1. 4H-SiC, carbon-site chlorine adjacent to silicon-site vanadium, 4H polytype, charge +3, spin 1/2, on the quasi-cubic site of C and the quasi-cubic site of Si, about Cs symmetry, nucleus: V with 4 C at 1.88 to 2.22 Å, 1 Cl at 2.47 Å and 3 Si at 2.57 to 2.62 Å, part of the defect and with the most spin: DD-PBE0 on HSE06 geometries net spin on the atom (in its Voronoi cell) 0.924 electrons
2. A-La₂O₃, lanthanum-site hafnium adjacent to lanthanum-site hafnium, charge -1, spin 1/2, about C1 symmetry, nucleus: La with 7 O at 2.37 to 3.10 Å, with the most spin: DFT-HSE06 (remark: this charge is never the stable one; the cell is far too small for this state) net spin on the atom (in its Voronoi cell) 0.136 electrons, net s spin on the atom (in its PAW sphere) 0.002 electrons, net p spin on the atom (in its PAW sphere) 0.005 electrons, net d spin on the atom (in its PAW sphere) 0.053 electrons, net f spin on the atom (in its PAW sphere) 0.013 electrons
3. monoclinic HfO₂, hafnium-site tungsten adjacent to an oxygen self-interstitial, charge -1, spin 1/2, about C1 symmetry, nucleus: O with 1 W at 2.05 Å, 2 Hf at 2.06 to 2.09 Å and 1 O at 2.33 Å, 2.05 Å from the atom with the most spin: r2SCAN on HSE06 geometries net spin on the atom (in its Voronoi cell) 0.019 electrons
4. HfSiO₄ (space group I4₁/amd), silicon monovacancy, charge +2, spin 2, about Cs symmetry, nucleus: Si with 5 O at 1.65 to 1.86 Å, part of the defect, 3.28 Å from the atom with the most spin: PBEsol on HSE06 geometries (remark: a lower, rearranged state exists; the state is in doubt) net spin on the atom (in its Voronoi cell) -0.020 electrons
5. diamond cubic Si, gold on a lattice site adjacent to an interstitial lithium atom, charge 0, spin 1, about C3v symmetry, nucleus: Si with 3 Si at 2.33 Å and 1 Au at 2.36 Å, 2.36 Å from the atom with the most spin: DFT-HSE06 (remark: the ground state is unsure) net spin on the atom (in its Voronoi cell) 0.018 electrons, net s spin on the atom (in its PAW sphere) -0.004 electrons, net p spin on the atom (in its PAW sphere) -0.004 electrons, net d spin on the atom (in its PAW sphere) 0.008 electrons
6. HfZrO₄ (space group Pc), hafnium-site lanthanum adjacent to an oxygen monovacancy, polar orthorhombic phase, Hf and Zr in alternate (001) planes, charge +2, spin 1/2, on the O site with 2 Hf and 1 Zr at a mean 2.11 Å, about C1 symmetry, nucleus: La with 8 O at 2.28 to 3.24 Å, part of the defect, 4.7 Å from the atom with the most spin: DD-PBE0 on HSE06 geometries (remark: the defect's images may have set the spin's place) net spin on the atom (in its Voronoi cell) 0.011 electrons
7. diamond (C), beryllium on a lattice site adjacent to oxygen on a lattice site, charge +1, spin 1/2, about Cs symmetry, nucleus: C with 4 C at 1.53 to 1.56 Å, 2.42 Å from the atom with the most spin, mean of 2 alike: r2SCAN on HSE06 geometries net spin on the atom (in its Voronoi cell) 0.033 electrons
8. α-Al₂O₃, aluminum-site calcium adjacent to aluminum-site hafnium, charge +2, spin 1, about C1 symmetry, nucleus: Hf with 6 O at 2.00 to 2.08 Å, part of the defect, 5.36 Å from the atom with the most spin: DFT-HSE06 net spin on the atom (in its Voronoi cell) 0.000 electrons
9. rutile (TiO₂), titanium-site cobalt, charge -1, spin 2, about D2h symmetry, nucleus: Ti with 6 O at 1.90 to 1.99 Å, 2.93 Å from the atom with the most spin, mean of 2 alike: PBEsol on HSE06 geometries (remark: the ground state is unsure) net spin on the atom (in its Voronoi cell) 0.003 electrons
10. diamond-cubic Ge (space group Fd-3m), interstitial Mn, at the measured lattice, charge +2, spin 5/2, about Td symmetry, nucleus: Ge with 4 Ge at 2.45 to 2.52 Å and 1 Mn at 2.58 Å, 2.58 Å from the atom with the most spin, mean of 4 alike: PBEsol on HSE06 geometries net spin on the atom (in its Voronoi cell) 0.059 electrons